DFT results

Formula; Symmetry; Case; Method; Remark; Result
additional molybdenum atom in the amorphous Ta2O5 matrix; -; q = +3, ensemble mean over amorphous models, lowest-energy site in each; r²SCAN; "this method missed its lab check; a learned potential made the glass"; distance from Mo to its nearest atom 2.01 Å
cubic iridium; Fm-3m; Mo on Ir's site at the 1/2⟨110⟩ 60° dislocation, Burgers vector b = 1/2⟨110⟩, ξ = ⟨110⟩, glide on (111), linear defect density of 1 per 8.1 Å; PBEsol; -; "distance from Mo to its nearest atom (in the bulk) 2.68 Å; Löwdin charge of Mo (in the bulk) 0.15 e"